HSE06 gives the (110) face of NiKCs2F6 in No. 225 (film thickness 12.5 Å) a magnetization M of 0.10 μ_B/atom.